- •Si≡Si3 defect near the Al2O3/Si(001) interface, 0.5 Å into the Si from interface 2, the lower (001) face of Si against Al2O3, total charge 0, reaction: Si• + H2O → Si-OH + H: r²SCAN (remark: one path at one site in one model; the released atom ends up bonded, not free; the start was held apart, and is no minimum; the path dips below its start; only H's modes are counted; not checked against measurements) zero-point correction to the forward barrier (with hydrogen) -0.237 eV, zero-point correction to the forward barrier (with deuterium) -0.168 eV, zero-point correction to the reverse barrier (with hydrogen) -0.131 eV, zero-point correction to the reverse barrier (with deuterium) -0.092 eV, zero-point correction to the reaction energy (with hydrogen) -0.106 eV, zero-point correction to the reaction energy (with deuterium) -0.075 eV
- Si–Ge bond cleavage in Si(SiH3)2(OH)-GeH3 (a cluster model of SiGe) by HF2⁻ in aqueous solution, 3 further explicit waters, etchant at 1 mol/L, associative path: LC-ωPBE-D3(BJ)/SMD//B3LYP-D4 (remark: this method missed its lab check) Gibbs energy of the reactant complex relative to the separated reactants (25 °C) 24.2 kJ/mol, Gibbs energy of the first transition state relative to the separated reactants (Si-F forms and 2 H transfers, 25 °C) 59.1 kJ/mol, Gibbs energy of the first intermediate relative to the separated reactants (adduct, 25 °C) 43.9 kJ/mol, Gibbs energy of the second intermediate relative to the separated reactants (with the bond broken and a new group on the center, 25 °C) 67.4 kJ/mol, Gibbs energy of the product complex relative to the separated reactants (25 °C) -59.2 kJ/mol
- Dy2O3 (Ia-3), Si on Dy's site, on the 24d site with 6 O neighbours at a mean 2.28 Å: DD-RSH-CAM (remark: this method missed its lab check on levels) emission width at 300 K (hole capture at charge 0) 0.61 eV
- gas-phase ion-pair formation e⁻ + TiCp(NMe2) → TiCp⁺ + NMe2⁻ + e⁻: r2SCAN-D4//ωB97X-D3(BJ) (remark: not checked against measurements) thermochemical threshold energy at 0 K 8.73 eV
- monoclinic indium gallium zinc oxide (P2/m, no. 10), W–N defect pair (WIn–NO), with its cations ordered, in its lowest form at each charge: r²SCAN (remark: the supercell may bias an open shell's anisotropy; not checked against measurements) slope of the formation energy with tensile biaxial strain in the (001) plane (charge +1, Fermi level at the valence band top) 128 meV/%, slope of the formation energy with tensile strain under uniaxial stress along [100] (charge +1, Fermi level at the valence band top) 43 meV/%
- amorphous In-Zn oxide (In:Zn = 1:5), O atom (bonded to 1 In and 3 Zn; 3.50 Å from the defect) at an O vacancy holding one H (charge -1; as H on metal; the missing O was bonded to 3 In; nearest metals In at 2.1 Å, In at 2.1 Å, In at 2.3 Å, In at 3.5 Å and Zn at 3.5 Å): r²SCAN (remark: not checked against measurements; a learned potential made the glass; it may ionize in a larger cell; metals trap two of the electrons, and in HSE06 such forms are almost never as stable as charge +1; without the cell's charged background, about 0.2 eV higher per unit of positive charge; with the core hole its sign may differ) initial-state O 1s binding-energy shift (relative to its element's mean in the defect-free film) 0.29 eV, initial-state O 1s binding-energy shift (relative to the same atom without the defect) -0.02 eV
- a-Al2O3 with a surface OH coverage of 7.2 per nm², reaction [C2H3O2]* + MoCl5 → Cl* + [C2H3O2]MoCl4* at a full inhibitor layer of acetic acid (bound by AcOH + OH* → C2H3O2* + H2O; 5.4 per nm²), 1.11 nm² cell: r2SCAN+rVV10 (remark: an unconfirmed saddle; one patch of a glass that a learned potential made; other bonds change too; the reference layer relaxed to a lower form; the slab has a lower form) reacting Mo-O distance at the transition state 2.25 Å, reacting Cl-Al distance at the transition state 2.37 Å, reacting Mo-Cl distance at the transition state 3.36 Å, reacting O-Al distance at the transition state 2.41 Å
- F-43m SiGe host with antimony incorporated at 3.12% of the silicon lattice positions (7.3×10²⁰ cm⁻³), ordered alloy, periodic array of neutral dopants, at the undoped r2SCAN lattice, no spin-orbit coupling: TASK on r2SCAN geometries (remark: not checked against measurements) energy of the conduction valley at L relative to the band edge (undoped host) 0.541 eV, change on doping in the energy of the conduction valley at L relative to the band edge 0.003 eV